molybdenum diselenide (MoSe₂), freestanding sheet; PBE+SOC; conduction band minimum below the vacuum level: 3.7 eV
Zr₁₀Al₃Sn₃ in P-62m, #189; DFT (PBE); average volume per atom: 22 Å3/atom
ordered Si₀.₂₅Ge₀.₇₅ in P3m1, #156, (0001) biaxial strain, ε = +3%; CHGNet 0.3.0 (machine-learned potential); average volume per atom: 23 Å3/atom
PrAlO₂S in P4/mmm, #123, cell parameters taken from PrTiO₂S; DFT (PBE); mean distance to the closest neighbouring atom: 2.236 Å; mean distance d_avg of the 4 nearest atoms from the Al site: 1.990 Å